## Ba3P2Se8 (space group P21/c), nitrogen on the selenium site (NSe), 4e (0.12, 0.55, 0.15)
r2SCAN+rVV10 with HSE06 band edges results
remark: further charges may be stable
transition level above valence band (0/-1): 0.68 eV
transition level below conduction band (0/-1): 1.36 eV